Calculated properties

According to DFT (LDA), rock-salt GeSe (Fm-3m) has a longitudinal sound velocity vl (polycrystalline) of 4.881 km s⁻¹, a shear sound speed (polycrystalline) of 2.953 km s⁻¹ and a Debye characteristic temperature from elastic data of 347.6 K.